Calculated properties

Li4ClF3 in Pm-3m, #221
functional: DFT (PBEsol)
remark: doubtful: the cell and its end members may not have kept one structure
alloy formation enthalpy from the Fm-3m parent compounds LiF and LiCl: 163.1 meV per atom

GeSiC2 in R3m, +1.6% biaxial strain in the (0001) plane
functional: GFN1-xTB (tight binding)
V/N: 12.5 Å3/atom

SnSi3 in P3m1, #156, (0001) plane strained biaxially by +2%
functional: DFT (PBEsol)
G_VRH: 40.81 GPa
isotropic Young's modulus in the Voigt–Reuss–Hill (VRH) scheme: 100.8 GPa
elastic constant C11: 116.1 GPa
elastic constant C12: 38.51 GPa
elastic constant C13: 26.40 GPa
elastic constant C33: 157.9 GPa

NiCuAl2 in R3m, #160
functional: EAM (force field)
remark: doubtful: it relaxed to a cell whose proportions differ from the given one's by over 8%; without LO-TO splitting
maximum zone-center phonon frequency (no LO-TO splitting): 299 cm-1